SevenNet-l3i5 (machine-learned potential) gives Sr₃ZrTi₂O₉ in P4/mmm a ΔHf of -3.1 eV/atom.
SevenNet-0 (machine-learned potential) predicts that Zr₃O in R3̄c has a ΔHf of -1.4 eV/atom.
PBE+D3(BJ) predicts that CoNiO₄ in R3̄m has a ΔHf of -0.8 eV/atom.
PBE gives Rb4GaVF12 in P-3m1 (remark: doubtful: it includes the strain energy of another functional's geometry) a ΔHf of -2.8 eV/atom.
PET-OMAD-S (machine-learned potential) predicts that niobium gallium carbide MAX phase in P6₃/mmc has a ΔHf of -0.6 eV/atom.
LDA gives Bi₃InS₃Se₃ in R3m a ΔHf of -0.4 eV/atom.
PBE predicts that HfReS₂Se₂ in P6̄m2 (remark: doubtful: it includes the strain energy of another functional's geometry) has a ΔHf of -0.7 eV/atom.
PBE predicts that CdZnO₂ in R3̄m has a ΔHf of -1.1 eV/atom.
PBEsol predicts that Cd₃PBi in Pmm2 has a ΔHf of 0.1 eV/atom.
SevenNet-l3i5 (machine-learned potential) predicts that Nb₆CP₅ in P2/m has a ΔHf of -0.8 eV/atom.
SevenNet-0 (machine-learned potential) predicts that RuNbO4 in Cmmm has a ΔHf of -1.8 eV/atom.
r2SCAN gives Sn₄GeS₃Te₂ in R3m a ΔHf of -0.3 eV/atom.
rev-vdW-DF2 gives TaZrS4 in P2/m a ΔHf of -1.5 eV/atom.
LDA gives Ru3Ir in Pmm2 (remark: doubtful: it includes the strain energy of another functional's geometry) a ΔHf of 0.0 eV/atom.
PBEsol gives LuScSi₂O₇ in C2/c a ΔHf of -3.3 eV/atom.
WC gives Tl2Ga2SeTe3 in Cmcm (remark: doubtful: it includes the strain energy of another functional's geometry) a ΔHf of -0.4 eV/atom.
PBE predicts that Cu2ScAlO4 in C2/m has a ΔHf of -2.2 eV/atom.
r2SCAN predicts that Rb2Ag8Te3Se3 in Pmm2 (remark: doubtful: it includes the strain energy of another functional's geometry) has a ΔHf of -0.4 eV/atom.
PBE+U predicts that RbNiAsO4 in R-3 has a ΔHf of -1.8 eV/atom.
PBEsol gives Y₂AlN₃ in I4/mmm a ΔHf of -1.4 eV/atom.
WC predicts that Sn2ZrTiO6 in R3m (remark: doubtful: it includes the strain energy of another functional's geometry) has a ΔHf of -2.4 eV/atom.
PBE+U predicts that Ca₂NiReO₆ in I4/m has a ΔHf of -2.5 eV/atom.
vdW-DF-cx predicts that LiLa₄AuO₈ in Cmmm has a ΔHf of -2.8 eV/atom.
LDA predicts that ferrous selenide (FeSe) in Fm3̄m (remark: not the ground state; doubtful: it includes the strain energy of another functional's geometry) has a ΔHf of 0.1 eV/atom. When FeSe (P4/nmm) is measured, the formation enthalpy is -69 kJ/mol, or -0.358 eV/atom (298 K).